With PET-OMAD-S (machine-learned potential), we obtain for Si2Ge3C in Cm a K0 of 100 GPa.
With HSE06, we obtain for CuAgIn4 in P4/mmm a volume of 22.8 Å^3/atom.